Computed values

r2SCAN+U predicts that a (1 1 0) slab of monoclinic lithium tin vanadium oxide LiSn2VO6 (P21/c) has an adsorption energy of H2O on a metal or metalloid ion of -1.21 eV, an adsorption energy of NH3 on a metal or metalloid ion of -1.06 eV and an adsorption energy of H2O on a metal or metalloid ion less that of NH3 of -0.15 eV.
r2SCAN gives the (110) surface of Pb2WO5 (C2/m) an adsorption energy of H2O on a metal or metalloid ion of -0.56 eV.
r2SCAN gives a (0 0 1) slab of tetragonal lead magnesium cadmium oxide PbMgCdO4 (P4122) (on: cation) an adsorption energy of H2O on a metal or metalloid ion of -1.21 eV, an adsorption energy of NH3 on a metal or metalloid ion of -1.18 eV and an adsorption energy of H2O on a metal or metalloid ion less that of NH3 of -0.03 eV.
r2SCAN+U gives the (100) surface of V5W3O20 (P1) an adsorption energy of H2O on a metal or metalloid ion of -1.12 eV, an adsorption energy of CO on a metal or metalloid ion of -0.46 eV and an adsorption energy of CO on a metal or metalloid ion less that of H2O of 0.66 eV.
r2SCAN gives a (0 1 1) slab of alpha-Cu3V2O8 an adsorption energy of H2O on a metal or metalloid ion of -0.74 eV, an adsorption energy of CO on a metal or metalloid ion of -0.72 eV and an adsorption energy of CO on a metal or metalloid ion less that of H2O of 0.02 eV.
r2SCAN predicts that a (1 0 0) slab of monoclinic Ag4TeO5 (C2/c) has an adsorption energy of H2O on a metal or metalloid ion of -0.75 eV, an adsorption energy of NH3 on a metal or metalloid ion of -0.97 eV and an adsorption energy of H2O on a metal or metalloid ion less that of NH3 of 0.22 eV.
r2SCAN+U gives the (211) surface of Y2V2O7 (Fd-3m) an adsorption energy of H2O on a metal or metalloid ion of -1.30 eV, an adsorption energy of CO on a metal or metalloid ion of -0.44 eV and an adsorption energy of CO on a metal or metalloid ion less that of H2O of 0.86 eV.
r2SCAN+U predicts that the (110) surface of LiVSi2O6 (P21/c) has an adsorption energy of H2O on a metal or metalloid ion of -1.11 eV, an adsorption energy of NH3 on a metal or metalloid ion of -1.26 eV and an adsorption energy of H2O on a metal or metalloid ion less that of NH3 of 0.15 eV.
r2SCAN gives a (0 0 1) slab of orthorhombic BaSiO3 an adsorption energy of H2O on a metal or metalloid ion of -0.93 eV, an adsorption energy of NH3 on a metal or metalloid ion of -0.75 eV and an adsorption energy of H2O on a metal or metalloid ion less that of NH3 of -0.18 eV.
r2SCAN+U gives the (10-1) surface of Sr2FeWO6 (P21/c) (on: cation) an adsorption energy of H2O on a metal or metalloid ion of -0.92 eV.
r2SCAN+U gives a (01-12) slab of trigonal aluminum vanadium oxide Al4V2O9 (P-3c1) (remark: with the H2O split) an adsorption energy of H2O on a metal or metalloid ion of -1.58 eV and an adsorption energy of CO on a metal or metalloid ion less that of H2O of 0.61 eV.
r2SCAN+U gives a (0 1 0) slab of monoclinic lead vanadium oxide Pb2V3O9 (Cc) an adsorption energy of H2O on a metal or metalloid ion of -0.93 eV.
r2SCAN+U predicts that the (100) surface of CuV5O12 (C2) has an adsorption energy of H2O on a metal or metalloid ion of -0.60 eV, an adsorption energy of NH3 on a metal or metalloid ion of -0.96 eV and an adsorption energy of H2O on a metal or metalloid ion less that of NH3 of 0.36 eV.
r2SCAN gives the (100) surface of SrCa3O4 (Pm-3m) (remark: with the H2O split) an adsorption energy of H2O on a metal or metalloid ion of -1.21 eV and an adsorption energy of H2O on a metal or metalloid ion less that of NH3 of -0.66 eV.
r2SCAN+U gives a (1 0 1) slab of triclinic copper vanadium oxide CuV2O6 (P-1) an adsorption energy of H2O on a metal or metalloid ion of -0.80 eV, an adsorption energy of CO on a metal or metalloid ion of -0.28 eV and an adsorption energy of CO on a metal or metalloid ion less that of H2O of 0.52 eV.
r2SCAN gives a (1 1 0) slab of orthorhombic zinc gallium aluminum oxide ZnGaAlO4 (Imma) an adsorption energy of H2O on a metal or metalloid ion of -1.31 eV, an adsorption energy of NH3 on a metal or metalloid ion of -1.44 eV and an adsorption energy of H2O on a metal or metalloid ion less that of NH3 of 0.13 eV.
r2SCAN+U gives a (0 1 0) slab of monoclinic lanthanum nickel oxide La18Ni12O41 (Cm) (remark: with the H2O split) an adsorption energy of H2O on a metal or metalloid ion of -1.58 eV and an adsorption energy of CO on a metal or metalloid ion less that of H2O of 1.28 eV.
r2SCAN+U predicts that the (20-1) surface of Ba2Cr2Ti4O13 (C2/m) has an adsorption energy of H2O on a metal or metalloid ion of -1.42 eV, an adsorption energy of CO on a metal or metalloid ion of -0.86 eV and an adsorption energy of CO on a metal or metalloid ion less that of H2O of 0.56 eV.
r2SCAN+U predicts that the (10-11) surface of MgMnZr2O6 (R3) (remark: with the H2O split) has an adsorption energy of H2O on a metal or metalloid ion of -2.17 eV.
r2SCAN+U with 3.25 eV on V gives a (1 1 0) slab of monoclinic LiGe2VO6 (C2/c) (on: cation, u: V 3.25) an adsorption energy of H2O on a metal or metalloid ion of -1.03 eV, an adsorption energy of NH3 on a metal or metalloid ion of -1.13 eV and an adsorption energy of H2O on a metal or metalloid ion less that of NH3 of 0.10 eV.
r2SCAN+U predicts that a (0 2 3) slab of ferropseudobrookite (FeTi2O5) (on: cation) has an adsorption energy of H2O on a metal or metalloid ion of -0.78 eV, an adsorption energy of NH3 on a metal or metalloid ion of -0.99 eV and an adsorption energy of H2O on a metal or metalloid ion less that of NH3 of 0.21 eV.
r2SCAN gives a (10-14) slab of rhombohedral CaTi(BO3)2 (R-3) (remark: with the H2O split) an adsorption energy of H2O on a metal or metalloid ion of -1.18 eV and an adsorption energy of H2O on a metal or metalloid ion less that of NH3 of 0.02 eV.
r2SCAN gives a (1 1 -1) slab of monoclinic HfO2 (remark: with the H2O split) an adsorption energy of H2O on a metal or metalloid ion of -1.52 eV and an adsorption energy of H2O on a metal or metalloid ion less that of NH3 of -0.30 eV.
r2SCAN gives a (0 0 1) slab of tetragonal copper magnesium oxide Cu2MgO4 (I41/amd) an adsorption energy of H2O on a metal or metalloid ion of -0.52 eV, an adsorption energy of NH3 on a metal or metalloid ion of -0.61 eV and an adsorption energy of H2O on a metal or metalloid ion less that of NH3 of 0.09 eV.
r2SCAN gives a (0 1 0) slab of brownmillerite Sr2In2O5 (Ima2) (remark: with the H2O split) an adsorption energy of H2O on a metal or metalloid ion of -2.44 eV and an adsorption energy of CO on a metal or metalloid ion less that of H2O of 2.09 eV.
r2SCAN+U gives a (1 0 0) slab of tetragonal barium chromium tungsten oxide Ba2CrWO6 (I4/mmm) (on: cation) (remark: with the H2O split) an adsorption energy of H2O on a metal or metalloid ion of -1.75 eV and an adsorption energy of CO on a metal or metalloid ion less that of H2O of 0.75 eV.